Q: What does r2SCAN+rVV10 give for a gain peak (mostly the scissor of CH2 bonded to C and Si) in the infrared difference spectrum (after less before, reacting groups only, field normal to the surface, 20 cm-1 line width) of the step Si-H* + Si(nPr)(OMe)3 → Si-Si(nPr)(OMe)2* + MeOH on Si(100)-(2×1), with one H on each dimer atom (1.2 nm² cell) (remark: the product may have lower forms)?
A: The vibrational frequency in the harmonic approximation is 1426 cm^-1.

Q: What does r2SCAN+rVV10 give for the band of the bend of OH bonded to Si (mixed with the Si-O stretch of OH bonded to Si; the 3rd highest in wavenumber of 4 such; 2 modes per cell) on amorphous SiO2 surface model (OH coverage = 4.1 nm⁻²) (simulation cell of 1.5 nm²) (remark: such values missed their lab check in r2SCAN+rVV10; one small patch, and a learned potential made the glass)?
A: The harmonic band position averaged over modes with intensities as weights is 991 cm^-1.